{"formula": "CsNaPdSi2", "sg": "P-6m2", "xc": "DFT (PBEsol)", "bulk modulus [GPa]": 23}
{"formula": "C3Si2W", "sg": "Cmc21", "xc": "DFT (r2SCAN)", "density of states within about 0.4 eV of the Fermi level [states/eV per atom]": 0.225}
{"formula": "SnGe5Se5Te", "sg": "P2/m", "xc": "DFT (PBEsol)", "reflectance at 589 nm [%]": 75.93, "refractive index at 589 nm": 3.679, "extinction coefficient at 589 nm": 6.265, "refractive index at 193 nm": 1.425, "extinction coefficient at 193 nm": 1.666}
{"formula": "CuSr", "sg": "R-3m", "case": "+0.75% biaxial strain in the (0001) plane", "xc": "DFT (r2SCAN)", "lattice constant a [Å]": 4.325, "lattice constant c [Å]": 23.35, "density [g/cm³]": 3.982, "mean distance to the nearest neighbour [Å]": 2.846, "shortest distance from Sr to its first shell of neighbours [Å]": 3.195, "longest distance from Sr to its first shell of neighbours [Å]": 3.201}